Within HSE06, Ru on Zr's site in monoclinic ZrO2 (space group P21/c) (charge +2, spin 1, about C1 symmetry, nucleus: Zr with 7 O at 2.04 to 2.27 Å, 3.45 Å from the atom with the most spin) (remark: the ground state is unsure) is found to have a local spin population from Voronoi analysis of 0.002 electrons, a spin-up minus spin-down s occupation in the atom's PAW sphere of 0.001 electrons and a Np↑ − Np↓ in the atom's PAW sphere of 0.001 electrons.
An O atom (of a hydroxyl; neighbours In at 2.17 Å (which has 5 O), In at 2.37 Å (6 O), In at 2.55 Å (6 O); H at 0.993 Å; 0.99 Å from the defect) at interstitial H (charge +1; as a hydroxyl; nearest metals In at 2.4 Å, Zn at 2.6 Å, In at 2.6 Å, In at 2.9 Å and Ga at 3.0 Å) in amorphous multicomponent oxide with In, Ga and Zn cations in a mole ratio of 3:1:1 (1 eV broadening, energy scale calibrated to ZnO's measured peak) was studied in LAK with a full core hole on r²SCAN geometries (remark: not checked against measurements; a learned potential made the glass), where its absolute height of the 1st of 2 peaks in the oxygen K-edge absorption spectrum equals 1.27 Mb and its σ_abs at O K-edge peak 2 of 2 equals 0.40 Mb.
Within PBEsol on r²SCAN+rVV10 geometries, a free-standing HfO2 slab (parent phase: tetragonal P42/nmc, orientation: (112), cation layers: 8) (indexed on a 3.6 × 3.6 × 5.2 Å cell, with 1 × (O replaced by 2 Cl) on each face per 36 Å² cell) (remark: not checked against measurements; the bare film is only metastable; it may have no barrier to the lower form; only metastable) is found to have a formation energy of the Cl-substituted slab from the clean slab and HCl with loss of H2O, per O replaced by 2 Cl (negative if favourable) of -2.635 eV.
complex of one oxygen vacancy and 2 hydrogen atoms near the a-HfO2/a-SiO2 interface (2.7 Å into the amorphous HfO2 from interface 1) was studied in TASK (remark: one site in one model; the glass itself may hold the carrier; the same calculation in HSE06 missed its lab check), where its (0/-2) charge transition level above the a-HfO2 VBM equals 4.47 eV.